First-principles data

Formula  Space group  System  Theory  Result
YSc2N3  C2/c  C substituting for N (site 2 of 2), 16.7% C  mBJ  calculated largest eigenvalue gap in the neighborhood of the Fermi level 0.539 eV; calculated gap between the highest occupied and lowest unoccupied levels 0.000 eV
BAl₂P₂As  No. 44  (100) face, thickness t = 7.3 Å  PBEsol  E_vac − E_CBM 4.71 eV